Computed values

Task: estimate the HISS result for Co3 Fe3 Hf4 Mn2 in P-1 (remark: doubtful: it includes the strain energy of another functional's geometry).
Answer: energy of mixing ΔE_mix (reference states: Hf2MnCo3 and Hf2MnFe3, both in space group R-3m) -22.07 meV/atom

Task: estimate the r2SCAN+rVV10 result for a Bi_{W} center in WGe2 (tungsten digermanide) in I4/mmm (site fraction 1/9).
Answer: DOS near E_F (about ±0.4 eV) 0.275 states/eV per atom

Q: What does PBEsol give for Co1 Mo1 Ru5 Ta1 in I4mm?
A: The V/N is 14 Å³ per atom.

Task: estimate the GW (G0W0 from r2SCAN) result for Zn2SnO4 (zinc orthostannate) in Cmmm.
Answer: computed band gap 2.4 eV

Task: estimate the r2SCAN+SOC result for a V_{Sn}^{×} center (4-fold site) in ordered LaIr2Sn1.5Ge0.5 in P-4m2 (pure-element reservoirs, 30-atom supercell) (remark: doubtful: it includes the strain energy of another functional's geometry).
Answer: defect formation enthalpy ΔH_f 0.9 eV

Q: What does HISS give for the (0 1 0) surface plane of Au1 Fe1 La3 in C2/m (t_film = 5.7 Å)?
A: The electron work function is 2.5 eV.

Q: What does r2SCAN give for an Al_{i}^{×} center in ordered Ga0.8Al0.2As0.6Sb0.4 in Cm (pure-element reservoirs, 30-atom supercell) (remark: doubtful)?
A: The defect formation enthalpy ΔH_f is 3.0 eV.

Q: What does PBEsol give for Pb2Sn2SeTe3 in R3m?
A: The arithmetic mean of the Voigt and Reuss shear moduli is 29.36 GPa, the polycrystalline Young's modulus (Hill) is 73.06 GPa, the C11 is 85.32 GPa, the C12 is 21.46 GPa and the C13 is 36.57 GPa.